Calculated properties

Calculations on RuSn8 (P-62m) with DFT-r2SCAN yield a DOS within ~0.2 eV of EF of 0.560 states/eV per atom.
With AM05, we obtain for TiMo2 (Fd-3m) (at the lattice parameters of ZrMo2) a DOS within ~0.2 eV of EF of 0.609 states/eV per atom.
With DFT-HSE06, we obtain for Rh2Ir3Pt3 (C222) a DOS within ~0.2 eV of EF of 0.879 states/eV per atom.
Calculations on MnAl2Ge (Cmcm) with DFT-r2SCAN yield a DOS within ~0.2 eV of EF of 0.188 states/eV per atom, a degree of spin polarisation around EF of 29.27 % and a maximum local spin moment of 1.016 μB.
With revTPSS, we obtain for MoPdNi2Ge2 (P4mm) (+5.4% shear strain between [110] and [001]) a DOS within ~0.2 eV of EF of 0.840 states/eV per atom.
Calculations on CrReO6 (P4/mmm) (on the lattice of CrMoO6) with DFT-r2SCAN yield a DOS within ~0.2 eV of EF of 0.300 states/eV per atom.
With TASK, we obtain for W2Mo3Ni (Cm) a DOS within ~0.2 eV of EF of 0.738 states/eV per atom.
With rVV10, we obtain for La (Im-3m) (at 2 GPa) a DOS within ~0.2 eV of EF of 2.813 states/eV per atom and an average band velocity magnitude at EF of 3.051 10⁵ m/s.
With rev-vdW-DF2, we obtain for Sn3SSe2Te3 (P3m1) a DOS within ~0.2 eV of EF of 0.426 states/eV per atom.
Calculations on Pt3Al5 (Cmmm) (at the lattice parameters of Pt3Cu5) with DFT-HSE06 yield a DOS within ~0.2 eV of EF of 0.182 states/eV per atom.
Calculations on Zr3Au2In (P4/mmm) (+1% [001] uniaxial strain) with DFT-r2SCAN yield a DOS within ~0.2 eV of EF of 0.855 states/eV per atom and a uniaxial stress (+ tensile, − compressive) of 0.824 GPa.
With DFT-PBEsol, we obtain for YPd5Se (P4/mmm) (-1.5% uniaxial strain along [001]) a DOS within ~0.2 eV of EF of 0.444 states/eV per atom, an energy difference ΔE with respect to the unstrained lattice of 1.177 meV per atom and a uniaxial stress (+ tensile, − compressive) of -1.439 GPa.